compound; system; functional; remark; ²⁷Al isotropic hyperfine coupling constant [MHz]; ²⁷Al anisotropic hyperfine constant b (A∥ = a + 2b) [MHz]
2H-AlN; defect pair of a beryllium atom occupying an aluminum lattice site and a magnesium atom occupying an aluminum lattice site, charge 0, spin 1, about C1 symmetry, nucleus: Al with 4 N at 1.87 to 1.90 Å, 1.88 Å from the atom with the most spin; r2SCAN on HSE06 geometries; the isotropic part lacks core polarization; -13.9; 0.42